r2SCAN run on Co5Cu2 in Immm finished: density of states within about 0.2 eV of the Fermi level = 0.725 states/eV per atom, spin polarisation near the Fermi level = -64.81 %, largest spin moment on one atom = 1.955 μB
vdW-DF3-opt2 run on Hf2SeTe3 in Pm, sheet, 1 layer finished: work function = 4.96 eV
optB88-vdW run on rhombohedral Ti2PS2 in R-3m, #166, atomically thin sheet, 1L finished: density of states within about 0.2 eV of the Fermi level = 0.491 states/eV per atom
LDA run on In4Se3S in P2/m, sheet, 2 layers finished: electron effective mass = 0.17 m_e
PBEsol run on orthorhombic Y2MnSe2S2 in Imma, #74 finished: density = 4.345 g/cm³, mean distance to the nearest neighbour = 2.526 Å, lattice constant a = 7.878 Å, lattice constant b = 7.934 Å, lattice constant c = 11.13 Å, mean distance from S to its 4 nearest neighbours = 2.641 Å
LDA run on WIr, (110) thin film, ~8 Å slab cut parallel to {100} of the cubic parent structure, with Pt occupying the outermost Ir sites finished: density of states within about 0.2 eV of the Fermi level = 0.697 states/eV per atom
HSE06 run on tetragonal Sc5GeS4 in I4/m, #87, (001) surface plane, t_film = 10.4 Å finished: theoretical band gap = 0.00 eV
PBEsol run on tetragonal SrCa2Zn2 in I4/mmm, #139, (100) surface plane, t_film = 9.8 Å finished: density of states within about 0.2 eV of the Fermi level = 0.891 states/eV per atom
HSEsol run on MgSc3Au2 in Pmc21 finished: density of states within about 0.4 eV of the Fermi level = 0.454 states/eV per atom
HSEsol run on tetragonal Sr2FeO3F in I4mm, #107, neutral Sr vacancy (next to 4 F and 5 O), 28-atom simulation cell finished: theoretical widest gap near the Fermi level = 1.622 eV, theoretical gap between filled and empty levels = 1.622 eV, net spin moment of the cell = 2 μB, largest spin moment on one atom = 4.093 μB
LDA run on Ca3Ni4Si4N3 in I4/mmm finished: density of states within about 0.4 eV of the Fermi level = 0.276 states/eV per atom
PBEsol run on tetragonal MgCu2GeSe4 in I-42m, #121, (100) surface plane, t_film = 8.6 Å finished: electron affinity = 4.61 eV
PBEsol+U run on La2Rh2Pd, (100) thin film, ≈9-Å-thick layer, indices in the ordered crystal's lattice basis finished: work function = 3.16 eV
r2SCAN run on cubic Cu9Al4 in P-43m, #215, neutral Cu vacancy (site 4 of 6), 52-atom simulation cell finished: density of states within about 0.4 eV of the Fermi level = 0.202 states/eV per atom
r2SCAN+D3(BJ)-ATM+SOC run on orthorhombic CuPtBiS3 in P212121, #19, (001) surface plane, t_film = 6.2 Å finished: electron affinity = 4.33 eV
HSEsol run on triclinic BaSrIrBiO6 in P1, #1 (remark: doubtful) finished: energy of mixing from Ba2IrBiO6 and Sr2IrBiO6 in the P-1 structure = 9.253 meV/atom